Simulation summary

| formula | space group | method | remark | DOS near E_F (about ±0.2 eV) [states/eV per atom] |
|---|---|---|---|---|
| Ti4MoN5 | R-3m | WC | doubtful | 0.413 |